First-principles data

r2SCAN molecular dynamics run on WSe₂, W PKA, 2H, PKA with 6 Se neighbours, 150 atoms, T = 0 K, r2SCAN+rVV10 lattice, ≈3° from the reverse of one bond vector, 42° from the closest bond vector, θc = 47°, passing 1.4 Å from the Se atom 3.9 Å ahead (remark: not checked against measurements; from the kinematics of one head-on collision with a free atom) finished: minimum xenon ion kinetic energy to reach the recoil threshold for any stable defect = 24.4 eV, minimum incident electron energy to transfer the threshold displacement energy (any surviving defect) = 1000 keV